First-principles data

We ran r2SCAN on polar Pca2₁ Hf0.5Zr0.5O2 with cation-site fractions of 12.5% Al and 6.25% Mo (stress-free, one quasi-random Hf13Zr13Al4Mo2O64 cell, uniform polarization reversal with the polar and spacer layers swapping roles) (remark: not checked against measurements) and found that its ΔE between final and initial polarization states, E_final − E_initial, with dopants kept on their original sites is -20.6 meV per formula unit and its ½ΔP on switching, c-axis component is 31.4 μC/cm².